## CaPtAl₂ (R3m)
DFT-PBEsol results
remark: without LO-TO splitting
highest phonon wavenumber at q = 0 (without LO–TO splitting): 356 cm^-1

## Cd₂HgSeTe₂ (Cm)
DFT-PBEsol results
remark: without LO-TO splitting
highest phonon wavenumber at q = 0 (without LO–TO splitting): 176 cm^-1

## Ru2NiGeSi2 (P4/mmm)
MACE-MPA-0 (machine-learned potential) results
remark: without LO-TO splitting
highest phonon wavenumber at q = 0 (without LO–TO splitting): 319 cm^-1

## TlAu3O6 (C2/m)
SevenNet-0+D3(BJ) (machine-learned potential) results
remark: without LO-TO splitting
highest phonon wavenumber at q = 0 (without LO–TO splitting): 571 cm^-1